## B2PN, 2D form
DFT (LDA) results
remark: doubtful: the cell and its end members may not have kept one structure
E_mix (reference: BN and BP sheets of the same type): 408.3 meV per atom